Calculated properties

orthorhombic SrPdZn (Pnma, No. 62) by r²SCAN → heat of formation -0.57 eV per atom
tetragonal Ag2CuSbSe4 (I-42m, No. 121) by rev-vdW-DF2 (remark: doubtful: it includes the strain energy of another functional's geometry) → heat of formation -0.04 eV per atom
monoclinic Ti2HfMoC4 (C2/m, No. 12) by HSE06 → theoretical E_gap 0.00 eV
trigonal Ba3ScHf2O9 (P-3m1, No. 164), neutral Ba vacancy (VBa) (site 1 of 2), 30-atom cell by r2SCAN+D3(BJ)-ATM+SOC → density of states N(E) averaged over approximately EF ± 0.4 eV 0.792 states/eV per atom
VSnS2Se2 (Cm), N substituting for Se (next to 1 Sn and 2 V), 1 in 12 by rVV10 → density of states N(E) averaged over approximately EF ± 0.4 eV 0.437 states/eV per atom, spin polarization near EF 26.17 %, net spin magnetisation per cell 2.82 Bohr magnetons, highest spin magnetic moment among all atomic sites 0.958 Bohr magnetons
ZrRhAs (Pnma) by r2SCAN+D3(BJ)+SOC (remark: doubtful: it includes the strain energy of another functional's geometry) → heat of formation -1.21 eV per atom
hexagonal BaMg6Ga4 (P-6m2, No. 187), neutral Mg antisite on the Ga site (MgGa) (9-fold site), 33-atom cell, from the pure elements by r2SCAN+SOC (remark: doubtful: it includes the strain energy of another functional's geometry) → formation energy 1.60 eV
delta′-NbN (P63/mmc), As substituting for Nb, 1 in 24 by r²SCAN → density of states N(E) averaged over approximately EF ± 0.4 eV 0.200 states/eV per atom
orthorhombic MgCd2Y3Cu3 (Amm2, No. 38) by LDA → theoretical E_gap 0.00 eV
B6C (R-3m), Ga substituting for C, 1 in 8 by r2SCAN+D3(BJ)-ATM → density of states N(E) averaged over approximately EF ± 0.4 eV 0.067 states/eV per atom
orthorhombic Mg2ZnS2Se (Cmc21, No. 36) by r²SCAN → theoretical E_gap 3.38 eV
monoclinic Hf4MoGe3 (C2/c, No. 15), Si atom occupying a Ge lattice site (SiGe) (next to 2 Ge and 8 Hf), 1 in 12 by HSE06 (remark: doubtful: it includes the strain energy of another functional's geometry) → energy of substitution -0.36 eV
rhombohedral CaCoNi2Ga4 (R-3m, No. 166), (11-20) surface, 6.0 Å film by r²SCAN → density of states N(E) averaged over approximately EF ± 0.2 eV 0.616 states/eV per atom
trigonal Hf3S5Te (P3m1, No. 156), Sb atom occupying a Te lattice site (SbTe), 1 in 4 by rVV10 → energy of substitution 1.08 eV
orthorhombic Ba5RhAu2 (Pbam, No. 55), (100) surface, 9.0 Å film by r2SCAN+SOC → work function Φ 2.33 eV
hexagonal RbZnP (P-6m2, No. 187), (11-20) surface, 8.1 Å film by PBEsol → ionization energy 3.46 eV